According to HSE, the vacancy–H complex (v(O)–Hᵢ) in monoclinic HfO₂ (space group #14) (charge -2, spin 1/2, on the O site with 4 Hf at a mean 2.20 Å, about C1 symmetry, nucleus: H with 3 Hf at 1.96 to 2.49 Å and 1 O at 2.21 Å, part of the defect, 3.56 Å from the atom with the most spin) has a smallest-magnitude principal value of the ¹H hyperfine tensor of 1.00 MHz, a ¹H hyperfine parameter A2 (principal values ordered by magnitude) of 1.48 MHz and a largest-magnitude principal value of the ¹H hyperfine tensor of 7.64 MHz.

At the HSE level, interstitial H next to interstitial H in rutile TiO2 (space group P42/mnm) (charge 0, spin 1, about C1 symmetry, nucleus: H with 1 O at 0.98 Å and 1 Ti at 2.38 Å, part of the defect, 4.92 Å from the atom with the most spin) shows a smallest-magnitude principal value of the ¹H hyperfine tensor of -1.09 MHz, a ¹H hyperfine parameter A2 (principal values ordered by magnitude) of -1.47 MHz and a largest-magnitude principal value of the ¹H hyperfine tensor of 2.55 MHz.

According to HSE, the Si–H complex (Si(Al)–Hᵢ) in α-Al₂O₃ (space group #167) (charge +1, spin 1/2, about C1 symmetry, nucleus: H with 2 Al at 1.91 to 1.96 Å and 6 O at 2.01 to 2.06 Å, part of the defect and with the most spin) (remark: this charge is never the stable one) has a smallest-magnitude principal value of the ¹H hyperfine tensor of 1407 MHz, a ¹H hyperfine parameter A2 (principal values ordered by magnitude) of 1409 MHz and a largest-magnitude principal value of the ¹H hyperfine tensor of 1432 MHz.

At the HSE level, the Sn–H complex (Sn(Si)–Hᵢ) in diamond cubic Si (space group #227) (charge 0, spin 1/2, about C3v symmetry, nucleus: H with 1 Si at 1.56 Å, part of the defect, 4.39 Å from the atom with the most spin) (remark: this charge is never the stable one; sensitive to the k-mesh; rough, as it's sensitive to the k-mesh) shows a smallest-magnitude principal value of the ¹H hyperfine tensor of 165 MHz, a ¹H hyperfine parameter A2 (principal values ordered by magnitude) of 165 MHz and a largest-magnitude principal value of the ¹H hyperfine tensor of 166 MHz.

According to HSE, the Ge–H complex (Ge(Si)–Hᵢ) in 4H-SiC (4H polytype, charge 0, spin 1/2, on the quasi-cubic site of Si, about Cs symmetry, nucleus: H with 3 Si at 1.93 to 1.95 Å and 3 C at 2.09 to 2.12 Å, part of the defect and with the most spin) (remark: this charge is never the stable one) has a smallest-magnitude principal value of the ¹H hyperfine tensor of 1061 MHz, a ¹H hyperfine parameter A2 (principal values ordered by magnitude) of 1062 MHz and a largest-magnitude principal value of the ¹H hyperfine tensor of 1062 MHz.